Simulation summary

1. Ti₄Au₄C₃ in R3̄m, #166: r2SCAN average volume per atom 13.6 Å³ per atom